{"compound": "atomic boron incorporated interstitially just below the Si-terminated (111) facet of CoSi2", "system": "2.0 B atoms/nm², lowest-energy site within 2.58 Å below the surface", "method": "r2SCAN+rVV10 on rescaled rev-vdW-DF2 geometries", "remark": "the same calculation in rev-vdW-DF2 missed its lab check on pure metals; the thin clean slab is slightly more stable with its upper planes slid; metastable, as a structure with a displaced host atom lies over 1 eV lower", "reaction energy ΔE for BH3(g) → absorbed B + 3/2 H2(g) (ΔE < 0 exothermic) [eV]": 1.09, "relative energy (on-surface boron taken as zero) [eV]": 1.31}
{"compound": "nitrogen interstitial in the subsurface region of Rh(110)", "system": "N areal density 1.6 nm⁻², energetically preferred site between 2.15 and 4.3 Å deep", "method": "BEEF-vdW on rescaled rev-vdW-DF2 geometries", "remark": "the same calculation in rev-vdW-DF2 missed its lab check on pure metals", "reaction energy ΔE for NH3(g) → absorbed N + 3/2 H2(g) (ΔE < 0 exothermic) [eV]": 2.67, "relative energy (on-surface nitrogen taken as zero) [eV]": 1.91}